First-principles data

We ran r2SCAN+SOC on valence-band holes in cubic F2Sr (Fm-3m) and found that its thermoelectric power (TEP) at 600 K with doping of 1e+18 per cubic centimetre is 938 μV/K, its thermoelectric power (TEP) at 600 K with doping of 1e+19 per cubic centimetre is 739 μV/K, its thermoelectric power (TEP) at 600 K with doping of 1e+20 per cubic centimetre is 541 μV/K and its thermoelectric power (TEP) at 600 K with doping of 1e+21 per cubic centimetre is 344 μV/K.

We ran hybrid DFT (HSE06) on La4MgMo2O12 (P-1) and found that its ion-clamped dielectric constant is 4.44, its optical index n is 2.11, its linear birefringence is 0.059, its normal-incidence reflectivity from ε∞ is 0.127 and its electronic polarisability is 33.1 Å³ per formula unit.

We ran r2SCAN+rVV10 and r2SCAN on CdS (R3m) (remark: signs depend on the cell's orientation) and found that its piezoelectric tensor component e15 is -0.22 C/m2, its piezoelectric tensor component e22 is 0.06 C/m2, its piezoelectric tensor component e31 is -0.25 C/m2 and its piezoelectric tensor component e33 is 0.48 C/m2.

When AgCs2NbS4 (Fddd) is calculated with r2SCAN+rVV10, the formation enthalpy is -1.23 eV/atom.

When HfMnSe4 (P2/m) (T = 600 K) is calculated with r2SCAN+rVV10, the phonon frequency below which 50% of the heat is carried is 39 cm⁻¹ and the phonon frequency below which 90% of the heat is carried is 95 cm⁻¹.

When Cd3Te2S (P3m1) is calculated with r2SCAN+rVV10, the calculated direct band gap with SOC is 0.29 eV.

When BMnO3 (C2/c) is calculated with r2SCAN+U, the formation enthalpy is -2.35 eV/atom.

When NTa2Zr (P4/nmm) is calculated with PBEsol+SOC, the ħω_p is 4.3 eV, the rms Fermi velocity is 0.41 ×10⁶ m/s, the ω_log is 16 meV, the root-mean-square phonon energy ħω_2 weighted by electron–phonon coupling is 23 meV, the λ⟨(ħω)²⟩ is 260 meV² and the phonon energy at which the cumulative electron-phonon coupling λ(ω) reaches half its total is 15 meV.